Calculated properties

1. hafnium monoboride [No. 63], partner: GaN(10-10): r2SCAN+rVV10 with HSE06's edges n-type Schottky barrier height on GaN(10−10) (r2SCAN+rVV10 with HSE06 band edges) 1.28 eV, Φ_Bp at the GaN(10−10) interface (r2SCAN+rVV10, HSE06 band edges) 1.96 eV
2. NbMo2BC [No. 63], partner: GaN(10-10), face: (0 1 0): r2SCAN+rVV10 with HSE06's edges n-type Schottky barrier height on GaN(10−10) (r2SCAN+rVV10 with HSE06 band edges) 1.32 eV, Φ_Bp at the GaN(10−10) interface (r2SCAN+rVV10, HSE06 band edges) 1.93 eV
3. Ti3N2 [No. 71], partner: GaN(10-10): r2SCAN+rVV10 with HSE06's edges n-type Schottky barrier height on GaN(10−10) (r2SCAN+rVV10 with HSE06 band edges) 1.47 eV, Φ_Bp at the GaN(10−10) interface (r2SCAN+rVV10, HSE06 band edges) 1.78 eV
4. beta-MoB [Cmcm], partner: GaN(10-10): r2SCAN+rVV10 with HSE06's edges n-type Schottky barrier height on GaN(10−10) (r2SCAN+rVV10 with HSE06 band edges) 1.19 eV, Φ_Bp at the GaN(10−10) interface (r2SCAN+rVV10, HSE06 band edges) 2.06 eV
5. Hf3N2 [No. 71], partner: GaN(10-10), face: (0 0 1): r2SCAN+rVV10 with HSE06's edges n-type Schottky barrier height on GaN(10−10) (r2SCAN+rVV10 with HSE06 band edges) 1.41 eV, Φ_Bp at the GaN(10−10) interface (r2SCAN+rVV10, HSE06 band edges) 1.84 eV
6. VCr2C2 [Cmcm], partner: GaN(10-10): r2SCAN+rVV10 with HSE06's edges n-type Schottky barrier height on GaN(10−10) (r2SCAN+rVV10 with HSE06 band edges) 1.26 eV, Φ_Bp at the GaN(10−10) interface (r2SCAN+rVV10, HSE06 band edges) 1.98 eV